Calculated properties

Q: What does DFT-HSE06 give for a pair made of substitutional S on the O site and substitutional Sn on the Hf site (S_O–Sn_Hf) in monoclinic hafnium dioxide (charge -1, spin 1/2, on the O site with 3 Hf at a mean 2.08 Å, about C1 symmetry, nucleus: O with 3 Hf at 2.11 to 2.19 Å, 2.46 Å from the atom with the most spin) (remark: this charge is never the stable one)?
A: The PAW-sphere p spin population of the atom is 0.020 electrons.

Q: What does DFT-HSE06 give for a pair made of substitutional Ag on the Zn site and substitutional Na on the Zn site (Ag_Zn–Na_Zn) in zinc(II) oxide (ZnO) (charge 0, spin 1, about Cs symmetry, nucleus: O with 3 Zn at 1.99 to 2.02 Å and 1 Ag at 2.10 Å, 2.1 Å from the atom with the most spin, mean of 2 alike)?
A: The PAW-sphere p spin population of the atom is 0.310 electrons.

Task: estimate the DFT-HSE06 result for Ru on Ti's site in rutile TiO2 [P42/mnm] (charge +1, spin 3/2, about D2h symmetry, nucleus: O with 1 Ru at 1.93 Å and 2 Ti at 2.00 to 2.02 Å, 1.93 Å from the atom with the most spin, mean of 4 alike).
Answer: PAW-sphere p spin population of the atom 0.118 electrons

Task: estimate the DFT-HSE06 result for Cr on B's site in BN [F-43m] (charge -2, spin 5/2, about Td symmetry, nucleus: N with 4 B at 1.53 to 1.58 Å, 4.0 Å from the atom with the most spin, mean of 12 alike).
Answer: PAW-sphere p spin population of the atom 0.005 electrons